First-principles data

N12 run on orthorhombic C₁₄H₈Se₂ (Pbca), at 4 GPa finished: calculated band gap = 2.18 eV
GW (G0W0@r²SCAN) run on LaAu2GaO4 (C2/m) finished: calculated band gap = 2.17 eV
PBEsol0 run on rocksaline MgMoN₂, +1% uniaxial strain parallel to [112̄0] finished: calculated band gap = 2.01 eV
rev-vdW-DF2 run on rhombohedral CGa₄Cl₆O (R3m) finished: calculated band gap = 2.47 eV
BEEF-vdW run on La2CoIr3B4C2 (C222) finished: calculated band gap = 0.00 eV
HSE06 hybrid DFT run on orthorhombic Ru₆In₅P (Immm), at the lattice parameters of Ru₆Al₅P finished: calculated band gap = 0.00 eV
r2SCAN meta-GGA run on In3GaTeS3 (Pm), -1% biaxial strain in the (001) plane finished: calculated band gap = 1.30 eV
r2SCAN meta-GGA run on trigonal Mg₄STe₃ (P3m1) finished: calculated band gap = 2.47 eV